| Formula | Case | Method | Remark | Thermochemical threshold energy at 0 K [eV] |
|---|---|---|---|---|
| the gas-phase dissociative ionization e⁻ + EtCOMe → CH3CHC(O)CH3⁺ (rearranged) + H + 2 e⁻ | parent molecule: 2-butanone | ωB97M-V//ωB97X-D3(BJ) | - | 10.72 |
| the gas-phase ion-pair formation e⁻ + GeCl(NMe2)2 → Ge(NMe2)2⁺ + Cl⁻ + e⁻ | - | r2SCAN-D4//ωB97X-D3(BJ) | not checked against measurements | 5.97 |
| MgI⁺ + OH⁻ channel in the electron-impact ion-pair dissociation of gas-phase MgI(OH) | - | ωB97M-V//ωB97X-D3(BJ) | not checked against measurements | 10.28 |
| the gas-phase ion-pair formation e⁻ + Co(MeCp)(CO) → Co(CO)⁺ + MeCp⁻ + e⁻ | - | r2SCAN-D4//ωB97X-D3(BJ) | not checked against measurements | 9.56 |